Computed values

When Hf5TaN3 (C2/m) is calculated with r²SCAN, the net spin moment is 0.00 μB/atom.
When orthorhombic Ga₇RhMo₈O₃₂ (Fmm2) is calculated with r²SCAN+U (remark: the magnetic order is undecided), the net spin moment is 0.00 μB/atom.
We ran r²SCAN on tetragonal Ti₃NbIr₂ (P4/mmm) and found that its net spin moment is 0.00 μB/atom.
When colquiriite-type LiCaGaF₆ is calculated with r²SCAN, the net spin moment is 0.00 μB/atom.
We ran r²SCAN on monoclinic Hf₂Ni₇ (C2/m) and found that its net spin moment is 0.00 μB/atom.
We ran r²SCAN+rVV10 on tetragonal KGa₃ (I-4m2) and found that its net spin moment is 0.00 μB/atom.
We ran r²SCAN on orthorhombic SrYPd₂ (Amm2) and found that its net spin moment is 0.00 μB/atom.
We ran r²SCAN on monoclinic Ba₂GaGeP (P2₁/m) and found that its net spin moment is 0.00 μB/atom.
When Sm3Ni6Sb5 (Pmmn) is calculated with r²SCAN (remark: 4f moments left out), the net spin moment is 0.00 μB/atom.
We ran r²SCAN on orthorhombic URh₂Sn (Pnma) and found that its net spin moment is 0.00 μB/atom.
We ran optB86b-vdW on orthorhombic Na₂PtSe₂ (Cmc2₁) and found that its net spin moment is 0.00 μB/atom.
We ran r²SCAN on cubic Mn₂CoAl (F-43m) and found that its net spin moment is 0.49 μB/atom. Experimentally, it has a saturation moment per atom of 0.5 μB (inverse Heusler).